Computed values

G0W0 from r2SCAN + r2SCAN relaxation energies run on O4SnZn2 in P4122, No. 91, interstitial As atom (remark: a lower state may be missing; the guest may have taken a host atom's site; an unsure finite-size correction; the host's gap may be too narrow; not converged with the cell's size; not checked against measurements) finished: transition level ε(3+/5+) measured from the VBM = 1.59 eV
HSE06 hybrid DFT run on AlN, Hf at the Al position complexed with Hf at the Al position, in its lowest form at each charge (remark: the spin is unsure; not checked against measurements) finished: transition level ε(1-/0) measured from the VBM = 5.00 eV, pressure dependence of the (0/-1) level above E_V, d(E_T − E_V)/dP = 14 meV/GPa, pressure dependence of the (0/-1) level depth below E_C, d(E_C − E_T)/dP = 29 meV/GPa
HISS run on Si, C substitutional complexed with an interstitial Cl atom, net spin 1 μB at charge 0 and 0 μB at charge -1, in a metastable form at charge 0 (remark: it has rearranged away from the named sites; this method missed its lab check) finished: transition level ε(1-/0) measured from the VBM = 1.34 eV, transition level ε(1-/0) measured down from the CBM = 0.08 eV
HSE06 hybrid DFT run on cubic SZn, antisite S on the Zn sublattice, in its lowest form at each charge (remark: not checked against measurements) finished: transition level ε(1-/0) measured from the VBM = 1.99 eV, pressure dependence of the (0/-1) level above E_V, d(E_T − E_V)/dP = 7 meV/GPa, pressure dependence of the (0/-1) level depth below E_C, d(E_C − E_T)/dP = 57 meV/GPa
r2SCAN meta-GGA run on HfO4Zr in Pc, No. 7, Mg at the Hf position complexed with Ti at the Hf position, an ordered alloy, in its lowest form at each charge (remark: its two charges lie on unlike sites or axes; not checked against measurements) finished: transition level ε(2-/0) measured from the VBM = 0.31 eV, pressure dependence of the (0/-2) level above E_V, d(E_T − E_V)/dP = 4 meV/GPa, pressure dependence of the (0/-2) level depth below E_C, d(E_C − E_T)/dP = 9 meV/GPa
HISS run on sapphire (Al2O3), Cu at the Al position, net spin 2 μB at charge 0 and 1 μB at charge -1 (remark: this method missed its lab check) finished: transition level ε(1-/0) measured from the VBM = 2.80 eV, transition level ε(1-/0) measured down from the CBM = 6.64 eV
HSE06 hybrid DFT run on Al2MgO4 spinel, Ni at the Al position (remark: less sure for a partly filled d or f shell; a charge may not be stable; the host's gap may be too narrow; this method missed its lab check) finished: transition level ε(2-/1-) measured from the VBM = 7.13 eV, transition level ε(2-/1-) measured down from the CBM = 0.06 eV
HSE06 hybrid DFT run on N_O in amorphous Ga-Zn oxide (Ga:Zn = 1:2), mean over 5 sites with 1 Ga + 3 Zn around the replaced O (remark: a learned potential made the glass; not checked against measurements, and a related check on crystals missed) finished: transition level ε(1-/1+) measured from the VBM = 1.40 eV
HSE06 hybrid DFT run on luzonite AlAs4Ga3, interstitial Pd atom, an ordered alloy (remark: a lower state may be missing; less sure for a partly filled d or f shell; a charge may not be stable; this method missed its lab check) finished: transition level ε(0/1+) measured from the VBM = 0.08 eV, transition level ε(0/1+) measured down from the CBM = 1.59 eV
HISS run on beta-Ga2O3 in C2/m, No. 12, Mg at the Ga position complexed with a missing Ga atom, on the Ga site with 4 O neighbours at a mean 1.84 Å and the Ga site with 4 O neighbours at a mean 1.84 Å, net spin 1 μB at charge +1 and 2 μB at charge 0, in a metastable form at charge 0 (remark: the same atoms are lower as another defect; one charge is never the lowest (negative U); the pair isn't bound at some charges; this method missed its lab check) finished: transition level ε(0/1+) measured from the VBM = 2.28 eV, transition level ε(0/1+) measured down from the CBM = 3.11 eV
r2SCAN meta-GGA run on monoclinic HfO2, C at the O position complexed with Sn at the Hf position, on the O site with 3 Hf neighbours at a mean 2.08 Å, net spin 1 μB at charge +1 and 2 μB at charge 0 (remark: one charge is never the lowest (negative U); the spin is unsure; this method missed its lab check) finished: transition level ε(0/1+) measured from the VBM = 2.20 eV, transition level ε(0/1+) measured down from the CBM = 2.38 eV
DD-RSH-CAM run on cubic SrTiO3 in Pm-3m, Mn on Sr's site (remark: less sure for a partly filled d or f shell; this method missed its lab check) finished: transition level ε(0/1+) measured from the VBM = 1.73 eV, transition level ε(0/1+) measured down from the CBM = 2.53 eV
DD-RSH-CAM + a hydrogenic model with r2SCAN's band mass run on MgO2Zn in Pmc21, No. 26, Br at the O position, an ordered alloy, on the 2a site with 2 Mg + 2 Zn neighbours at a mean 1.98 Å (remark: the host's gap may be too wide; this method missed its lab check) finished: transition level ε(0/1+) measured from the VBM = 5.65 eV, transition level ε(0/1+) measured down from the CBM = 0.08 eV
HSE06 hybrid DFT run on tetragonal BaO3Ti, Ir at the Ba position (remark: the perfect host is probably unstable at 0 K; spin-orbit coupling matters here, and is left out; less sure for a partly filled d or f shell; the host's gap is unsure) finished: transition level ε(3+/4+) measured from the VBM = 0.71 eV, transition level ε(3+/4+) measured down from the CBM = 2.63 eV, transition level ε(0/1+) measured from the VBM = 2.10 eV, transition level ε(0/1+) measured down from the CBM = 1.25 eV, transition level ε(1-/0) measured from the VBM = 2.52 eV, transition level ε(1-/0) measured down from the CBM = 0.83 eV
DD-PBE0 on r2SCAN geometries run on amorphous Ga2O3 with one added Rh atom, mean over cells' lowest sites (remark: not checked against measurements; a learned potential made the glass) finished: transition level ε(2+/3+) measured from the VBM = 2.19 eV, transition level ε(1+/2+) measured from the VBM = 3.24 eV
r2SCAN with HSE06 band edges run on Al8As7Sb in F-43m, No. 216, Bi at the Al position, an ordered alloy, on the 16e site with 4 As neighbours at a mean 2.48 Å (remark: spin-orbit coupling matters here, and is left out) finished: transition level ε(0/1+) measured from the VBM = 0.73 eV, transition level ε(0/1+) measured down from the CBM = 0.93 eV
r2SCAN meta-GGA run on hexagonal BN, Si at the B position, net spin 0 μB at charge +1 and 1 μB at charge 0 (remark: this method missed its lab check) finished: transition level ε(0/1+) measured from the VBM = 2.86 eV, transition level ε(0/1+) measured down from the CBM = 1.92 eV; vs observed: BN (hexagonal, P63/mmc): defect level below the conduction band 1.2 eV (film, for Si, donor, measured above 700 K, temperature-dependent resistivity)
r2SCAN with HSE06 band edges run on cubic O3Sc2, interstitial C atom (remark: a lower state may be missing; the host's gap may be too narrow) finished: transition level ε(2-/1-) measured from the VBM = 4.33 eV, transition level ε(2-/1-) measured down from the CBM = 1.36 eV
HSE06 hybrid DFT run on GaInO4Zn in P2/m, No. 10, Al at the Ga position complexed with an interstitial F atom, with its cations ordered, net spin 1 μB at charge 0 and 0 μB at charge -1 finished: transition level ε(1-/0) measured from the VBM = 0.99 eV, transition level ε(1-/0) measured down from the CBM = 2.03 eV
HSE06 hybrid DFT run on rhombohedral AlLaO3, interstitial Ag atom (remark: a lower state may be missing; the guest may have taken a host atom's site; not converged with the cell's size; less sure for a partly filled d or f shell; r2SCAN misplaces the host's 4f levels; the host's gap may be too narrow; this method missed its lab check) finished: transition level ε(1-/1+) measured from the VBM = 4.96 eV, transition level ε(1-/1+) measured down from the CBM = 0.52 eV
r2SCAN meta-GGA run on alpha-quartz SiO2 in P3221, Al on Si's site next to C on Si's site, in its lowest form at each charge (remark: not checked against measurements) finished: transition level ε(1-/0) measured from the VBM = 1.27 eV, pressure dependence of the (0/-1) level above E_V, d(E_T − E_V)/dP = -103 meV/GPa, pressure dependence of the (0/-1) level depth below E_C, d(E_C − E_T)/dP = 196 meV/GPa
HSE06 hybrid DFT run on ZrO2 in P42/nmc, Gd on Zr's site (remark: the host's gap may be too narrow; not checked against measurements; 4f levels left out) finished: transition level ε(1-/1+) measured from the VBM = 1.50 eV, transition level ε(1-/1+) measured down from the CBM = 4.21 eV
r2SCAN meta-GGA run on wurtzite GaN in P63mc, In on Ga's site next to interstitial H, in its lowest form at each charge (remark: not checked against measurements) finished: transition level ε(1-/1+) measured from the VBM = 2.22 eV, pressure dependence of the (+1/-1) level above E_V, d(E_T − E_V)/dP = 1 meV/GPa, pressure dependence of the (+1/-1) level depth below E_C, d(E_C − E_T)/dP = 35 meV/GPa
r2SCAN+rVV10 with HSE06 band edges run on orthorhombic Sb2Se3, interstitial Mo atom (remark: a lower state may be missing; less sure for a partly filled d or f shell; a charge may not be stable; an unsure finite-size correction) finished: transition level ε(5+/6+) measured from the VBM = 0.24 eV, transition level ε(5+/6+) measured down from the CBM = 1.17 eV
HSE06 hybrid DFT run on MgZn7Se8 in F-43m, Ru on Mg's site, an ordered alloy (remark: less sure for a partly filled d or f shell; the host's gap may be too narrow) finished: transition level ε(1+/2+) measured from the VBM = 0.46 eV, transition level ε(1+/2+) measured down from the CBM = 2.04 eV, transition level ε(0/1+) measured from the VBM = 0.95 eV, transition level ε(0/1+) measured down from the CBM = 1.55 eV, transition level ε(1-/0) measured from the VBM = 1.95 eV, transition level ε(1-/0) measured down from the CBM = 0.55 eV
DD-RSH-CAM run on Ge4SSe3 in P-1, No. 2, N at the S position, an ordered alloy (remark: may be too deep; a lower state may be missing; this method missed its lab check) finished: transition level ε(1-/0) measured from the VBM = 0.17 eV, transition level ε(1-/0) measured down from the CBM = 1.24 eV
HISS run on MgO in Fm-3m, Ge on Mg's site, net spin 1 μB at charge +1 and 0 μB at charge 0 (remark: one charge is never the lowest (negative U); this method missed its lab check) finished: transition level ε(0/1+) measured from the VBM = 4.33 eV, transition level ε(0/1+) measured down from the CBM = 3.48 eV
DD-r2SCAN run on CuAu-I ordered As2GaIn in P-4m2, No. 115, Ag at the Ga position, net spin 1 μB at charge -1 and 0 μB at charge -2 finished: transition level ε(2-/1-) measured from the VBM = 0.53 eV, transition level ε(2-/1-) measured down from the CBM = 0.12 eV
r2SCAN meta-GGA run on AsGa, C at the As position complexed with a missing Ga atom, net spin 0 μB at charge 0 and 1 μB at charge -1, in a metastable form at charge -1 (remark: the same atoms are lower as another defect; the pair isn't bound at some charges; this method missed its lab check) finished: transition level ε(1-/0) measured from the VBM = 0.85 eV, transition level ε(1-/0) measured down from the CBM = 0.11 eV
HSE06 on r2SCAN geometries run on amorphous La2O3 with one added Co atom, mean over cells' lowest sites (remark: not checked against measurements; a learned potential made the glass; this method may prefer other sites) finished: transition level ε(1+/2+) measured from the VBM = 2.46 eV
HSE06 hybrid DFT run on Al7GaN8 in Cm, No. 8, Nb at the Ga position, an ordered alloy (remark: less sure for a partly filled d or f shell; the host's gap may be too narrow) finished: transition level ε(1+/2+) measured from the VBM = 2.71 eV, transition level ε(1+/2+) measured down from the CBM = 2.51 eV, transition level ε(0/1+) measured from the VBM = 3.50 eV, transition level ε(0/1+) measured down from the CBM = 1.73 eV, transition level ε(1-/0) measured from the VBM = 5.02 eV, transition level ε(1-/0) measured down from the CBM = 0.21 eV
r2SCAN with HSE06 band edges run on Si2CN4 in Aea2, interstitial Mo (remark: a lower state may be missing; less sure for a partly filled d or f shell; the carriers may be the host's own; a charge may not be stable; the host's gap may be too narrow) finished: transition level ε(2-/1-) measured from the VBM = 5.00 eV, transition level ε(2-/1-) measured down from the CBM = 0.77 eV